Computed values

PET-OMAD-S+D3(BJ) (machine-learned potential) gives a sheet of γ-GaSe (R3m) (1 layer) a cleaving energy of 0.48 J m-2.